Simulation summary

PBEsol+U+V (U and V by linear response) gives CrSCl (I41md) (element: Cr) a PBEsol+U+V max. site moment of 3.06 μ_B.

PBEsol+U+V (U and V by linear response) gives Ba₂TiTaS₆ (P3̄m1) (element: Ti) a PBEsol+U+V max. site moment of 0.00 μ_B.

PBEsol+U+V (U and V by linear response) predicts that FeSe (P4/nmm) (element: Fe) has a PBEsol+U+V max. site moment of 3.34 μ_B.

PBEsol+U+V (U and V by linear response) gives Li₂AgFeF₆ (R3) (element: Fe) a PBEsol+U+V max. site moment of 3.96 μ_B.